Computed values

AuVO4 in P-1 (temperature: 300) was studied in Boltzmann equation in PET-OMat, on a structure that the potential relaxed and DFT didn't, where its off-diagonal share of the lattice thermal conductivity at 300 K in an MLIP-based BTE calculation equals 2.63 %, its relative weight of the four-phonon channel in the scattering of phonons that carry heat, from MLIP-based Boltzmann transport at 300 K equals 4.9 %, its MLIP-BTE mean free path Λ50 at 50% thermal conductivity accumulation at 300 K equals 56.3 nm, its a-axis lattice thermal conductivity at 300 K (BTE, machine-learned potential) equals 6.69 W m-1 K-1, its phononic thermal conductivity κph parallel to the crystallographic b axis at 300 K from the BTE with a machine learning potential (MLP) equals 8.53 W m-1 K-1 and its κL along c at 300 K (MLIP-BTE) equals 6.85 W m-1 K-1. La4Ga2Sn5 in P2/m was studied in GGA-PBEsol, where its ωln equals 9.8 meV and its electron–phonon coupling constant times mean square phonon energy equals 39 meV². Within r²SCAN, from the Fermi surface, Sc5Ir4Si10 in P4/mbm is found to have a directionally averaged Drude plasma energy of 2.83 eV. Sr3P14 (12-1) in P21/c was studied in r²SCAN (remark: perhaps lowered by a distortion), where its surface energy σ equals 0.36 J/m^2. PtSbP in Pbca was studied in HSE06+D3, where its calculated band gap equals 0.94 eV. SrGe2 in P-3m1 was studied in r²SCAN, where its mass per unit volume equals 5.08 g/cm^3, its energy above the lowest-energy combination of other phases equals -46 meV/atom, its crystal binding energy relative to isolated atoms equals 3.76 eV per atom and its total density of states (TDOS) at EF equals 0.09 per eV per atom. Within r²SCANh, BiZrO4 in P-1 is found to have a calculated band gap of 2.27 eV. Li8Mg in R-3 was studied in r²SCAN, where its bulk modulus equals 15 GPa. YTa3O9 in P21/m was studied in HSE06, where its average volume per atom equals 11.6 Å^3/atom. MgRhBi in P42/mnm was studied in r²SCAN+rVV10, where its E_form equals -0.31 eV per atom. Within r²SCAN+U+rVV10, MgCr2O4 in Fd-3m is found to have a largest site-resolved magnetic moment of 2.44 μ_B, a magnetic polarization J of 0.00 T and an energy of the lowest non-ferromagnetic order relative to the ferromagnetic state of -28 meV per magnetic atom. When it is measured, the ordered moment is 2.63 μB (for Cr, 4.2 K). Within r²SCAN+rVV10, a (10-17)-oriented surface of smithsonite (zinc(II) carbonate) in R-3c is found to have a surface energy σ of 0.82 J/m^2. monticellite (calcium magnesium orthosilicate) in Pnma (temperature: 300) was studied in HSE06, where its HSE06 BTE lattice thermal conductivity κL in the best-conducting direction at 300 K equals 6.75 W m-1 K-1, its isotopically pure mean κL at 300 K (HSE06, BTE) equals 6.05 W m-1 K-1, its fractional four-phonon scattering rate Γ4/Γ_tot of heat-carrying phonons at 300 K from the HSE06 Boltzmann transport equation (BTE) equals 6.0 %, its Λ at κ_cum/κL = 0.5 (HSE06 phonon BTE, 300 K) equals 22.6 nm, its lattice contribution to the a-axis thermal conductivity at 300 K (HSE06 + BTE) equals 4.42 W m-1 K-1 and its lattice thermal conductivity κb at 300 K from HSE06 BTE calculations equals 6.73 W m-1 K-1. In experiments on it, the thermal conductivity is 3.19 W/(m K) (monticellite, 298 K). Within r²SCAN, Y2CSe in P63/mmc (temperature: 300) is found to have a phonon thermal conductivity κph in the direction where it is highest, from the Boltzmann equation with r2SCAN at 300 K of 8.66 W m-1 K-1, an isotopically pure average lattice thermal conductivity at 300 K (r2SCAN, BTE) of 8.78 W m-1 K-1, a four-phonon contribution to the total scattering rate of heat-carrying phonons at 300 K (BTE, r2SCAN) of 7.3 %, a mean free path above which phonons carry half of the heat at 300 K (Boltzmann transport, r²SCAN) of 21.6 nm, a r2SCAN phonon thermal conductivity in the a direction at 300 K from Boltzmann transport theory of 8.66 W m-1 K-1 and a phonon thermal conductivity along b at 300 K from r²SCAN Boltzmann transport calculations of 8.66 W m-1 K-1. LaMoO4 in C2/c was studied in r²SCAN, where its shear modulus of elasticity equals 52 GPa and its elastic modulus equals 137 GPa. Within r²SCAN, Au2SiO3 in Cmcm is found to have a mass per unit volume of 8.61 g/cm^3, an energy above the lowest-energy combination of other phases of 268 meV/atom and a crystal binding energy relative to isolated atoms of 4.62 eV per atom. The (110) surface of Y2Zr3Si4 in P21/c was studied in r²SCAN, where its surface energy σ equals 1.76 J/m^2. Within G0W0 from PBEsol, W2Fe21C6 in Fm-3m is found to have a G0W0/PBEsol hot-electron lifetime at 2 eV of 3.4 fs, an electron inelastic mean free path at 2 eV (G0W0 on top of PBEsol) of 0.4 nm, an electron inelastic mean free path at 5 eV (G0W0 on top of PBEsol) of 0.3 nm, a G0W0/PBEsol hot-hole lifetime at 2 eV of 3.0 fs, a hole inelastic mean free path at 2 eV (G0W0 on top of PBEsol) of 0.3 nm and a majority/minority spin ratio of the hot-electron mean free path at 2 eV from one-shot GW on top of PBEsol of 4.2. Within HSE06, Ag3Se4Cl in R3m is found to have a HSE06 maximum zone-center phonon frequency without the non-analytical term correction of 265 1/cm, a HSE06-calculated scattering efficiency S of the strongest Raman band above 50 cm⁻¹ of 1849.4 10⁻⁹ per cm and steradian, a total Raman scattering efficiency above 50 cm⁻¹ (HSE06, LO modes excluded) of 9191.8 10⁻⁹ per cm and steradian and an area of the dominant Raman line normalised to that of the whole spectrum, from the HSE06 hybrid functional of 20 %. Within r²SCAN, SrSn3S4 in Pm is found to have a bulk modulus of 37 GPa. calcium ferrite-type CaAl2O4 in Pnma was studied in r²SCAN (remark: the crystal is unstable), where its exothermicity of the reaction with ice equals 0.72 eV per molecule. Ba3Ta2O8 in R-3m was studied in r²SCANh, of the electrons alone, at long wavelengths, where its Δn equals 0.029 and its index of refraction equals 1.833. Zr3CoSi3 in C2/m was studied in r²SCAN, where its average volume per atom equals 16.5 Å^3/atom. Within r²SCAN+U, Ba3Fe2WO9 in P63mc is found to have a min. optical phonon freq. (Γ point) of 52 1/cm.